Computed values

Fe2CrGe (space group I4/mmm) was studied in DFT (PBE), where its largest atom-resolved magnetic moment equals 1.46 μB, its magnetic polarization J equals 0.00 T, its absolute DOS spin polarization at EF equals 0.0 % and its FM stabilisation energy against the most favourable competing order equals -20 meV per magnetic atom.
HfTiN2Cl2 (space group P21/m) (gap: HSE06, wavelength: 450, thickness: 500) was studied in an independent-particle absorption spectrum (r2SCAN+rVV10, shifted to HSE06's gap), where its calculated absorption onset relative to the band gap equals 0.00 eV, its refractive index n (λ = 450 nm) equals 2.60 and its birefringence at 450 nm equals 0.752.
MgNi5 (space group F-43m) was studied in r2SCAN meta-GGA, where its mean atomic volume equals 11.9 Å³ per atom.
ScIr2B (space group Fd-3m) (no spin) was studied in r2SCAN meta-GGA, where its ΔHf equals -0.12 eV atom⁻¹.
Within HSE06+D3, AlOF (space group Pmmn) is found to have a calculated electronic band gap of 7.81 eV.
Within r2SCAN+rVV10, NaMoOCl5 (space group P1) is found to have a calculated electronic band gap of 1.00 eV.
Within DFT (PBE), LaGaSb2 (space group C2221) is found to have a mean atomic volume of 28.2 Å³ per atom.
Within r2SCAN meta-GGA, Ni3AlH (space group Pm-3m) is found to have an elastic shear modulus of 105 GPa and a tensile modulus of 269 GPa.
Ra3Cr2WO9 (space group R-3m) was studied in r2SCAN+U+rVV10, where its net magnetic moment μ equals 0.00 Bohr magnetons per atom.
NaGd2BS5 (space group I4/mcm) was studied in DFT (PBE), where its calculated electronic band gap equals 0.89 eV.
Within r2SCAN meta-GGA, CsNi2Se2 (space group Cmmm) is found to have a net magnetic moment μ of 0.00 Bohr magnetons per atom.
Within r2SCAN meta-GGA, LaOs2B2C (space group I4/mmm) (no spin) is found to have a ΔHf of -0.25 eV atom⁻¹.